| Crystal | System | Theory | Remark | Result |
|---|---|---|---|---|
| Rh in place of one Ti atom 1.3 Å below the Si-terminated C49-TiSi2(021) surface | axes a < c < b | rev-vdW-DF2 | the real surface would probably be partly covered by its own adatoms | vertical offset of Rh above the highest atoms of the clean substrate -1.57 Å; deviation of the rhodium atom from the regular lattice position 0.37 Å; shortest Rh–Si distance 2.39 Å; Rh Bader charge -0.88 e; Δr_max (host atoms) 0.34 Å |
| Rh in place of one W atom 4.6 Å below the W(100) surface | - | rev-vdW-DF2 | - | vertical offset of Rh above the highest atoms of the clean substrate -4.68 Å; deviation of the rhodium atom from the regular lattice position 0.03 Å; shortest Rh–W distance 2.75 Å; Rh Bader charge -0.78 e; Δr_max (host atoms) 0.06 Å |